Simulation summary

When auric bromide (AuBr3) (P21/c, #14) is calculated with r2SCAN+rVV10, the incompressibility is 15 GPa.